Calculated properties

PET-OMAD-S (machine-learned potential) gives MgCd2STe2 [Cm] a shear modulus (VRH average) of 13.91 GPa, an E_VRH of 37.70 GPa, a Poisson's ratio (Voigt–Reuss–Hill average) of 0.355, a vL (polycrystal) of 3.552 km s⁻¹, a S-wave velocity of the polycrystalline material of 1.685 km s⁻¹ and an elastic-constant Debye temperature TD of 181.0 K.
PBEsol predicts that Pb2CdS2Se [Cm] has a shear modulus (VRH average) of 19.80 GPa, an E_VRH of 51.01 GPa, a Poisson's ratio (Voigt–Reuss–Hill average) of 0.288, a vL (polycrystal) of 3.032 km s⁻¹ and a S-wave velocity of the polycrystalline material of 1.654 km s⁻¹.
PBEsol predicts that ordered Mg0.6Zn0.4S0.2Te0.8 [Cm] has a shear modulus (VRH average) of 16.52 GPa, an E_VRH of 44.12 GPa, a Poisson's ratio (Voigt–Reuss–Hill average) of 0.335, a vL (polycrystal) of 3.932 km s⁻¹ and a S-wave velocity of the polycrystalline material of 1.959 km s⁻¹.
PBEsol gives Al3InAsBi3 [Pmm2] a shear modulus (VRH average) of 23.11 GPa, an E_VRH of 59.39 GPa, a maximum zone-centre phonon frequency ω_max of the modelled cell of 318.1 1/cm, a formation energy referenced to the Pmm2 phases of Al4AsBi3 and In4AsBi3 of 6.500 meV atom⁻¹, a Poisson's ratio (Voigt–Reuss–Hill average) of 0.285 and a vL (polycrystal) of 3.567 km s⁻¹.
PET-OMAD-S (machine-learned potential) gives Ru2IrAg [Pmmm] a shear modulus (VRH average) of 118.7 GPa, an E_VRH of 303.6 GPa, a Poisson's ratio (Voigt–Reuss–Hill average) of 0.279, a vL (polycrystal) of 5.154 km s⁻¹, a S-wave velocity of the polycrystalline material of 2.852 km s⁻¹ and an elastic-constant Debye temperature TD of 389.8 K.
MACE-MPA-0 (machine-learned potential) predicts that SrLi2PtPb [I4mm] has a shear modulus (VRH average) of 16.90 GPa, an E_VRH of 43.48 GPa, a C11 of 45.72 GPa, a C12 of 31.10 GPa, a C13 of 25.38 GPa and a C33 of 50.30 GPa.
PET-OMAD-S (machine-learned potential) gives Sr2Ir2GaSi [P4mm] a shear modulus (VRH average) of 30.96 GPa, an E_VRH of 71.33 GPa, a C11 of 138.9 GPa, a C12 of 35.21 GPa, a C13 of 16.68 GPa and a C33 of 20.12 GPa.
PBEsol predicts that Zr2N2O [I4/mmm] has a shear modulus (VRH average) of 38.84 GPa, an E_VRH of 107.6 GPa, a C11 of 189.8 GPa, a C12 of 131.4 GPa and a C13 of 127.6 GPa.
SevenNet-0 (machine-learned potential) gives ordered SrTe0.2S0.6Se0.2 [Cm] a shear modulus (VRH average) of 22.27 GPa, an E_VRH of 56.70 GPa, a maximum zone-centre phonon frequency ω_max of the modelled cell of 206.5 1/cm, a formation energy referenced to the C2/m phases of Sr5S4Se and Sr5Te4Se of 23.09 meV atom⁻¹, a Poisson's ratio (Voigt–Reuss–Hill average) of 0.273 and a vL (polycrystal) of 4.213 km s⁻¹.
PBEsol gives Ga5As4Bi [Imm2] a shear modulus (VRH average) of 35.86 GPa, an E_VRH of 90.04 GPa, a Poisson's ratio (Voigt–Reuss–Hill average) of 0.255, a vL (polycrystal) of 4.312 km s⁻¹, a S-wave velocity of the polycrystalline material of 2.472 km s⁻¹ and an elastic-constant Debye temperature TD of 282.4 K.
SevenNet-l3i5 (machine-learned potential) gives TiPd7 [Fm-3m] a shear modulus (VRH average) of 58.34 GPa, an E_VRH of 158.8 GPa, a C11 of 234.4 GPa, a C12 of 168.9 GPa, a C44 of 85.82 GPa and a Poisson's ratio (Voigt–Reuss–Hill average) of 0.361.
GFN1-xTB (tight binding) gives ordered GaP0.8Sb0.2 [I-4m2] a shear modulus (VRH average) of 32.34 GPa, an E_VRH of 83.45 GPa, a C11 of 118.2 GPa, a C12 of 30.59 GPa, a C13 of 50.04 GPa and a C33 of 98.81 GPa.
PET-OMAD-S (machine-learned potential) gives HfPtPdAu [I-4m2] a shear modulus (VRH average) of 80.72 GPa, an E_VRH of 213.2 GPa, a C11 of 259.2 GPa, a C12 of 165.5 GPa, a C13 of 161.2 GPa and a C33 of 290.6 GPa.
MACE-MPA-0 (machine-learned potential) predicts that La2Sn2S3OCl2 [Pm] has a shear modulus (VRH average) of 8.80 GPa, an E_VRH of 21.99 GPa, a Poisson's ratio (Voigt–Reuss–Hill average) of 0.250, a vL (polycrystal) of 2.659 km s⁻¹, a S-wave velocity of the polycrystalline material of 1.535 km s⁻¹ and an elastic-constant Debye temperature TD of 161.4 K.
PET-OMat-S (machine-learned potential) predicts that ScZrCoZn [P4mm] has a shear modulus (VRH average) of 35.87 GPa, an E_VRH of 95.80 GPa, a C11 of 134.5 GPa, a C12 of 70.61 GPa, a C13 of 82.31 GPa and a C33 of 134.6 GPa.
PET-OMat-S (machine-learned potential) gives VTiSn2C4 [P3m1] a shear modulus (VRH average) of 43.69 GPa, an E_VRH of 118.6 GPa, a C11 of 237.8 GPa, a C12 of 108.8 GPa, a C13 of 78.68 GPa and a C33 of 237.8 GPa.
PET-MAD-S 1.6 (machine-learned potential) gives FrCsAg2Te2 [P-3m1] a shear modulus (VRH average) of 11.34 GPa, an E_VRH of 29.33 GPa, a C11 of 49.88 GPa, a C12 of 26.12 GPa, a C13 of 11.26 GPa and a C33 of 29.45 GPa.
PET-OMAD-S (machine-learned potential) predicts that CaCrO4 [I41/amd] (at 2.5 GPa) has a shear modulus (VRH average) of 31.46 GPa, an E_VRH of 84.46 GPa, a C11 of 166.8 GPa, a C12 of 32.32 GPa, a C13 of 53.38 GPa and a C33 of 200.2 GPa.
PBEsol predicts that baddeleyite-type TaNO has a shear modulus (VRH average) of 138.2 GPa, an E_VRH of 357.9 GPa, a Poisson's ratio (Voigt–Reuss–Hill average) of 0.295, a vL (polycrystal) of 6.571 km s⁻¹ and a S-wave velocity of the polycrystalline material of 3.541 km s⁻¹.
PET-OMat-S+D3(BJ) (machine-learned potential) predicts that KNa2TlCl4 [P2/m] has a shear modulus (VRH average) of 11.53 GPa, an E_VRH of 29.63 GPa, a Poisson's ratio (Voigt–Reuss–Hill average) of 0.285, a vL (polycrystal) of 3.370 km s⁻¹, a S-wave velocity of the polycrystalline material of 1.847 km s⁻¹ and an elastic-constant Debye temperature TD of 205.7 K.
PET-OMAD-S (machine-learned potential) predicts that Ti6Ga2O [Fm-3m] has a shear modulus (VRH average) of 51.76 GPa, an E_VRH of 137.2 GPa, a C11 of 183.9 GPa, a C12 of 103.8 GPa, a C44 of 61.46 GPa and a Poisson's ratio (Voigt–Reuss–Hill average) of 0.325.
SevenNet-l3i5 (machine-learned potential) gives HfTaB4 [Pmmm] a shear modulus (VRH average) of 153.0 GPa, an E_VRH of 387.0 GPa, a Poisson's ratio (Voigt–Reuss–Hill average) of 0.265, a vL (polycrystal) of 6.418 km s⁻¹, a S-wave velocity of the polycrystalline material of 3.630 km s⁻¹ and an elastic-constant Debye temperature TD of 565.5 K.
MACE-MPA-0+D3(BJ) (machine-learned potential) gives CuAgB2O4 [C2] a shear modulus (VRH average) of 23.89 GPa, an E_VRH of 64.47 GPa, a maximum zone-centre phonon frequency ω_max of the modelled cell of 1113 1/cm, a formation energy referenced to the C2/c phases of AgBO2 and CuBO2 of 20.50 meV atom⁻¹, a Poisson's ratio (Voigt–Reuss–Hill average) of 0.349 and a vL (polycrystal) of 4.777 km s⁻¹.
PET-MAD-S 1.6 (machine-learned potential) predicts that Na4ZnAs2 [R-3m] has a shear modulus (VRH average) of 8.78 GPa, an E_VRH of 23.41 GPa, a C11 of 45.75 GPa, a C12 of 10.03 GPa, a C13 of 9.88 GPa and a C33 of 61.49 GPa.